Simulation summary

## aminated (001) facet of monoclinic HfO₂ with bridge sites occupied by NH₂ at 3.8 groups/nm² and OH at 3.8 groups/nm², reaction O-H* + HfCl4 → O-HfCl3* + HCl at a full inhibitor layer of aniline (bound by aniline + NH2* → C6H6N* + NH3; 3.8 per nm²), less one molecule per cell,, 1.06 nm² cell
optB88-vdW//r2SCAN+rVV10 results
remark: not checked against measurements; the slab has a lower form
reaction energy (from the separated reactants to the separated products): -0.68 eV

## bare Cu(111), (2,4-dimethylpentadienyl)(ethylcyclopentadienyl)ruthenium adsorbed on a full inhibitor layer of acetic acid (bound by AcOH → C2H3O2* + ½ H2; 6.7 per nm²), less one molecule per cell,, 1.48 nm² cell
transition-state theory on r2SCAN+rVV10 results
remark: not checked against measurements; with estimated vibrations
Arrhenius activation energy of molecular desorption (250 °C): 0.65 eV
log10 of the prefactor of molecular desorption in s⁻¹ (250 °C): 18.9
log10 of the rate constant of molecular desorption in s⁻¹ (150 °C): 11.2
log10 of the rate constant of molecular desorption in s⁻¹ (250 °C): 12.7

## clean TiN(100), reaction C2H6ClSi* → CH3* + CH3ClSi* at a full inhibitor layer of dichlorodimethylsilane (bound by SiMe2Cl2 → SiC2H6Cl* + Cl*; 1.7 per nm²), 1.78 nm² cell
RPBE//r2SCAN+rVV10 results
remark: r2SCAN+rVV10 missed its lab check on layers' densities and losses; the products may lie far above their lowest places
reaction energy (to the adsorbed products): 1.60 eV

## bare W(110), tricarbonyl(trimethylenemethane)ruthenium adsorbed, 1.13 nm² cell
r2SCAN+rVV10 results
remark: the adsorbed molecule has a nearly broken bond
shortest distance from the molecule's Ru to the surface's W: 2.59 Å

## methylated amorphous SiO₂ with 2.8 Si-CH₃/nm² and 1.4 OH/nm² (model of SiOCH), reaction O-[C3H9Si]* + Cu(hfac)2 → O-Cu(hfac)* + [C3H9Si]hfac (Cu(hfac)2 = bis(hexafluoroacetylacetonato)copper) at a full inhibitor layer of (dimethylamino)trimethylsilane (bound by SiMe3(NMe2) + H* → SiC3H9* + C2H7N; 0.7 per nm²), 1.45 nm² cell, gas at 10 Pa
transition-state theory on HSE06-D3(BJ)//r2SCAN+rVV10 results
remark: not checked against measurements; an unconfirmed saddle; crowded by its periodic images; one patch of a glass that a learned potential made; the slab may have a lower form; with estimated vibrations
log10 of the net rate per site in s⁻¹, ignoring competing reactions (150 °C): -18.3
log10 of the net rate per site in s⁻¹, ignoring competing reactions (250 °C): -15.2
log10 of the net rate per site in s⁻¹, ignoring competing reactions (350 °C): -13.2

## clean (0001) surface of ruthenium, bis(acetylacetonato)dicarbonylruthenium adsorbed on a full inhibitor layer of acetylacetone (enol) (bound by Hacac → C5H7O2* + ½ H2; 2.5 per nm²), less one molecule per cell,, 1.57 nm² cell
transition-state theory on optB88-vdW//r2SCAN+rVV10 results
remark: not checked against measurements; with estimated vibrations
Arrhenius activation energy of molecular desorption (250 °C): 1.54 eV
log10 of the rate constant of molecular desorption in s⁻¹ (150 °C): 2.0
log10 of the rate constant of molecular desorption in s⁻¹ (250 °C): 5.5
log10 of the rate constant of molecular desorption in s⁻¹ (350 °C): 7.9

## wurtzite CoO(0001) with 5.7 bridging OH per nm² (a model of native cobalt oxide), reaction O-H* + HfCl4 → O-HfCl3* + HCl at a full inhibitor layer of butylphosphonic acid (bound by BuPO3H2 → PC4H10O3* + H*; 2.8 per nm²), less one molecule per cell,, 1.40 nm² cell, gas at 10 Pa
transition-state theory on rev-vdW-DF2//r2SCAN+rVV10 results
remark: not checked against measurements; a surface atom is drawn up, over an unknown barrier; from a constrained structure, not a true saddle; the separated products may be too high; this method nearly closes the oxide's gap; with estimated vibrations
log10 of the net rate per site in s⁻¹, ignoring competing reactions (150 °C): -4.3
log10 of the net rate per site in s⁻¹, ignoring competing reactions (250 °C): -1.0
log10 of the net rate per site in s⁻¹, ignoring competing reactions (350 °C): 1.3

## amorphous Ta₂O₅ surface with an OH density of 4.7 nm⁻², reaction MoCl5 → MoCl4* + Cl* at a full inhibitor layer of butanethiol (bound by BuSH + OH* → C4H9S* + H2O; 3.1 per nm²), less one molecule per cell,, 1.27 nm² cell, gas at 10 Pa
transition-state theory on r2SCAN+rVV10 results
remark: not checked against measurements; from a constrained structure, not a true saddle; in the adsorbed product the ligand only bridges to the surface; no saddle was found; one patch of a glass that a learned potential made; other bonds change too; the inhibitors move aside, over an unknown barrier; the product can fall back, so it assumes a further step that takes 1 s; the slab has a lower form; with estimated vibrations
log10 of the net rate per site in s⁻¹, ignoring competing reactions (250 °C): 2.2
log10 of the net rate per site in s⁻¹, ignoring competing reactions (400 °C): -1.1
log10 of the net rate per site in s⁻¹, ignoring competing reactions (550 °C): -3.3